At the r2SCAN+rVV10 level, RbSnVO4 [P3] shows an E_form of -2.21 eV per atom.